SrCaCo (space group C2/m) by r2SCAN+rVV10 -> 11 component of the elastic stiffness tensor in Voigt notation 31.9 GPa, 12 component of the elastic stiffness tensor in Voigt notation 5.3 GPa, 13 component of the elastic stiffness tensor in Voigt notation 14.6 GPa, 22 component of the elastic stiffness tensor in Voigt notation 65.6 GPa, 23 component of the elastic stiffness tensor in Voigt notation 10.4 GPa, 33 component of the elastic stiffness tensor in Voigt notation 20.1 GPa
Sc5Se4S (space group I4/m) by r2SCAN meta-GGA (remark: metallic, and in good metals electrons carry most of the heat) -> bulk/shear modulus ratio 1.78, longitudinal speed of sound 5.62 km s⁻¹, transverse wave speed cT 3.18 km s⁻¹, Debye-averaged speed of sound 3.54 km s⁻¹, θD 389 K, theoretical minimum κL 0.91 W/mK